Computed values

According to r2SCAN, Hf<sub>2</sub>VSiO<sub>8</sub> [No. 115] (at a pressure of 1.5 GPa) has a net spin moment of 0.1 Bohr magnetons per atom.

At the LDA level, VSnSe<sub>4</sub> [No. 10] shows a net spin moment of 0.0 Bohr magnetons per atom.

According to RPBE, TmCd [Pm-3m] (on the lattice of TmZn) has a net spin moment of 0.7 Bohr magnetons per atom.

According to TPSS, KTiPCl [No. 160] has a net spin moment of 0.2 Bohr magnetons per atom.

According to PBE, K2NiF4-type Sr<sub>2</sub>RuO<sub>4</sub> (+1% axial strain in the [100] direction) has a net spin moment of 0.1 Bohr magnetons per atom.

At the PBE level, Mn<sub>4</sub>ZnO<sub>8</sub> [No. 12] shows a net spin moment of 0.1 Bohr magnetons per atom.

At the PBEsol level, orthorhombic TbCo2Ni3 [Cmmm, No. 65] (+1% (100) biaxial strain) shows a net spin moment of 1.6 Bohr magnetons per atom.

According to AM05, HgMnS<sub>2</sub> [No. 156] (remark: not the ground state) has a net spin moment of 1.2 Bohr magnetons per atom.

At the PBE level, NiFe7 [Cmmm] (on the lattice of NiCu7) shows a net spin moment of 2.3 Bohr magnetons per atom.

At the AM05 level, V<sub>3</sub>MoO<sub>6</sub> [No. 146] (+2.4% axial strain in the [0001] direction) shows a net spin moment of 0.3 Bohr magnetons per atom.

At the PBE level, VNF [No. 65] (remark: not the ground state) shows a net spin moment of 0.3 Bohr magnetons per atom.

According to PBE, VNbSe<sub>4</sub> [No. 51] has a net spin moment of 0.3 Bohr magnetons per atom.

According to LDA, Fe6GaSn [P4/mmm] has a net spin moment of 1.7 Bohr magnetons per atom.

According to r2SCAN, Lu<sub>2</sub>Mn<sub>3</sub>Sb<sub>3</sub>O<sub>14</sub> [No. 12] has a net spin moment of 0.6 Bohr magnetons per atom.

At the PBE level, HfV<sub>3</sub>O<sub>8</sub> [No. 12] shows a net spin moment of 0.2 Bohr magnetons per atom.

According to PBE, Co<sub>2</sub>PI [No. 187] (constrained to the Fe<sub>2</sub>PI lattice) has a net spin moment of 0.3 Bohr magnetons per atom.

At the rev-vdW-DF2 level, VSnTiSe<sub>6</sub> [No. 156] shows a net spin moment of 0.1 Bohr magnetons per atom.

According to PBE, Mn<sub>4</sub>Al<sub>13</sub>Si<sub>4</sub> [No. 216] has a net spin moment of 0.1 Bohr magnetons per atom.

According to WC, WCrO6 [P4/mmm] (-3% biaxial strain in the (001) plane, other dimensions held) has a net spin moment of 0.0 Bohr magnetons per atom.

According to r2SCAN, MnPt<sub>2</sub>Pd<sub>9</sub> [No. 164] (constrained to the MnPt<sub>2</sub>Ni<sub>9</sub> lattice) has a net spin moment of 0.4 Bohr magnetons per atom.

According to rSCAN, CsCl-type CoFe (at a pressure of 6 GPa) has a net spin moment of 2.4 Bohr magnetons per atom. As measured, CoFe (Pm-3m) at ambient pressure has a saturation moment per atom of 2.5 μB (0 K).

According to r2SCAN, L21 MnCo<sub>2</sub>Si has a net spin moment of 1.2 Bohr magnetons per atom. In experiments on MnCo2Si (Fm-3m), the saturation moment per atom is 1.27 μB (full-Heusler, bulk).

According to PBEsol, CrTiHfN<sub>3</sub> [No. 156] ((0001) plane strained biaxially by -1%) has a net spin moment of 0.4 Bohr magnetons per atom.

According to PBE, K<sub>6</sub>IrCrF<sub>12</sub> [No. 166] (at a pressure of 8 GPa) has a net spin moment of 0.1 Bohr magnetons per atom.

According to PBEsol, Ca<sub>2</sub>ScMnBi<sub>4</sub> [No. 115] has a net spin moment of 0.5 Bohr magnetons per atom.

According to PBE+U, NaLiMn4O8 [Pmmn] has a net spin moment of 1.0 Bohr magnetons per atom.

According to PBE, CrTiCN [Cm] (at 4.5 GPa) has a net spin moment of 0.0 Bohr magnetons per atom.

At the r2SCAN level, MoV<sub>3</sub>O<sub>8</sub> [No. 12] ((001) plane strained biaxially by +0.75%) shows a net spin moment of 0.4 Bohr magnetons per atom.

At the PBE level, AgFeOSe [R3m] shows a net spin moment of 0.9 Bohr magnetons per atom.

At the PBEsol level, Mn<sub>3</sub>Co<sub>2</sub>NiPb<sub>6</sub> [No. 65] shows a net spin moment of 0.5 Bohr magnetons per atom.

According to PBEsol, La<sub>2</sub>Ru<sub>3</sub>Fe<sub>3</sub>Si<sub>4</sub> [No. 10] (-0.5% axial strain in the [010] direction) has a net spin moment of 0.3 Bohr magnetons per atom.

According to PBE, KMnP<sub>2</sub>S<sub>7</sub> [No. 5] has a net spin moment of 0.4 Bohr magnetons per atom.